Calculated properties

We ran DFT (r2SCAN) on Mg2PdSi2 (space group P4/mbm) and found that its L* (CIELAB colour) is 77, its CIELAB a* is -1, its b* value is 0.00 and its CIELAB chroma C* is 2.
When Zr5Fe3 (space group P4/mmm) is calculated with DFT (r2SCAN), the L* (CIELAB colour) is 79, the CIELAB a* is 3, the b* value is 1 and the CIELAB chroma C* is 3.
We ran DFT (r2SCAN) on V4SiC2S (space group P-6m2) and found that its L* (CIELAB colour) is 78, its CIELAB a* is -2, its b* value is 10 and its CIELAB chroma C* is 10.
We ran DFT (r2SCAN) on RhIn5 (space group I4/mcm) and found that its L* (CIELAB colour) is 84, its CIELAB a* is 0.00, its b* value is 3 and its CIELAB chroma C* is 3.
When Li2BaIn2Sn2 (space group R-3m) is calculated with DFT (r2SCAN), the L* (CIELAB colour) is 77, the CIELAB a* is 4, the b* value is -2 and the CIELAB chroma C* is 4.
When red copper oxide (Cu2O) (space group Imma) is calculated with DFT (r2SCAN), the L* (CIELAB colour) is 63, the CIELAB a* is -1, the b* value is -6 and the CIELAB chroma C* is 6.
We ran DFT (r2SCAN) on TiCrP (space group P-62m) and found that its L* (CIELAB colour) is 80, its CIELAB a* is 2, its b* value is -3 and its CIELAB chroma C* is 3.
We ran DFT (r2SCAN) on Zr2NbZn6 (space group P6/mmm) and found that its L* (CIELAB colour) is 77, its CIELAB a* is 0.00, its b* value is 6 and its CIELAB chroma C* is 6.
When Hf2Ru5InB2 (space group P4/mbm) is calculated with DFT (r2SCAN), the L* (CIELAB colour) is 73, the CIELAB a* is 0.00, the b* value is -3 and the CIELAB chroma C* is 3.
When LaAgZn2 (space group F-43m) is calculated with DFT (r2SCAN), the L* (CIELAB colour) is 83, the CIELAB a* is 0.00, the b* value is 15 and the CIELAB chroma C* is 15.
When eta-diiron carbide is calculated with DFT (r2SCAN), the L* (CIELAB colour) is 76, the CIELAB a* is 0.00, the b* value is 1 and the CIELAB chroma C* is 1.
When La4NbN5 (space group I4) is calculated with DFT (r2SCAN), the L* (CIELAB colour) is 49, the CIELAB a* is -4, the b* value is -11 and the CIELAB chroma C* is 12.
We ran DFT (r2SCAN) on La4NSeS2 (space group P2/m) and found that its L* (CIELAB colour) is 43, its CIELAB a* is 33, its b* value is -5 and its CIELAB chroma C* is 33.
When LuIr3B2 (space group P6/mmm) is calculated with DFT (r2SCAN), the L* (CIELAB colour) is 79, the CIELAB a* is -2, the b* value is 8 and the CIELAB chroma C* is 9.
We ran DFT (r2SCAN) on Sc4PSe3 (space group I4/mmm) and found that its L* (CIELAB colour) is 46, its CIELAB a* is 18, its b* value is -12 and its CIELAB chroma C* is 22.
We ran DFT (r2SCAN) on Mg3Ag4 (space group I4/mmm) and found that its L* (CIELAB colour) is 87, its CIELAB a* is 13, its b* value is 2 and its CIELAB chroma C* is 13.
When Eu4N2HBr (space group R-3m) is calculated with DFT (r2SCAN), the L* (CIELAB colour) is 49, the CIELAB a* is -3, the b* value is -6 and the CIELAB chroma C* is 7.
When CePu2O4 (space group Fd-3m) is calculated with r2SCAN+U, the L* (CIELAB colour) is 50, the CIELAB a* is 0.00, the b* value is 7 and the CIELAB chroma C* is 7.
We ran DFT (r2SCAN) on Hf3TiC4 (space group Cmmm) and found that its L* (CIELAB colour) is 72, its CIELAB a* is 1, its b* value is 3 and its CIELAB chroma C* is 4.
We ran DFT (r2SCAN) on Sc3Pd2Zn7 (space group R-3m) and found that its L* (CIELAB colour) is 73, its CIELAB a* is 8, its b* value is 4 and its CIELAB chroma C* is 9.
We ran DFT (r2SCAN) on Sc2PtAu (space group Amm2) and found that its L* (CIELAB colour) is 76, its CIELAB a* is 1, its b* value is 8 and its CIELAB chroma C* is 8.
We ran DFT (r2SCAN) on Pd8AuAs2 (space group C2/m) and found that its L* (CIELAB colour) is 79, its CIELAB a* is 0.00, its b* value is 3 and its CIELAB chroma C* is 3.
We ran DFT (r2SCAN) on ScMg2In (space group Amm2) and found that its L* (CIELAB colour) is 80, its CIELAB a* is 0.00, its b* value is 5 and its CIELAB chroma C* is 5.
We ran DFT (r2SCAN) on DyCu4In (space group F-43m) and found that its L* (CIELAB colour) is 87, its CIELAB a* is 0.00, its b* value is 6 and its CIELAB chroma C* is 6.